Sr2SnSe2S2 in P21/m
functional: r²SCAN+rVV10
main component Vzz of the EFG tensor at Sn: 3.14 ×10²¹ V/m²
ηQ(Sn): 0.91
main component Vzz of the EFG tensor at S: 11.4 ×10²¹ V/m²
ηQ(S): 0.14
magnitude of e²qQ/h at the S site: 19.2 MHz
maximum sulfur nuclear quadrupole resonance (NQR) frequency: 9.62 MHz

monoclinic C₁₆H₁₄Br₂N₂O₂ in P2₁/c, no. 14
functional: r²SCAN+rVV10
main component Vzz of the EFG tensor at O: -15.4 ×10²¹ V/m²
ηQ(O): 0.23
magnitude of e²qQ/h at the O site: 9.50 MHz
maximum oxygen nuclear quadrupole resonance (NQR) frequency: 2.82 MHz
main component Vzz of the EFG tensor at N: -7.31 ×10²¹ V/m²
ηQ(N): 0.35

rhombohedral Sc₄Co₂IrCu in R3̄m, no. 166
functional: r²SCAN
main component Vzz of the EFG tensor at Co: -0.82 ×10²¹ V/m²
ηQ(Co): 0.26
magnitude of e²qQ/h at the Co site: 8.28 MHz
maximum cobalt nuclear quadrupole resonance (NQR) frequency: 1.76 MHz
main component Vzz of the EFG tensor at Cu: -0.80 ×10²¹ V/m²
ηQ(Cu): 0.29

monoclinic Ag₂CuCoF₆ in P2₁/c, no. 14
functional: r²SCAN+U
main component Vzz of the EFG tensor at Ag: -2.99 ×10²¹ V/m²
ηQ(Ag): 0.75
main component Vzz of the EFG tensor at Cu: 25.7 ×10²¹ V/m²
ηQ(Cu): 0.31
magnitude of e²qQ/h at the Cu site: 137 MHz
maximum copper nuclear quadrupole resonance (NQR) frequency: 69.3 MHz